GGA-PBEsol predicts that Hg4S3Te (space group P-4m2, #115) has a bulk modulus B of 55 GPa.
GGA-PBEsol gives Cs3RbC4N4 (space group Fmm2, #42) a bulk modulus B of 13 GPa.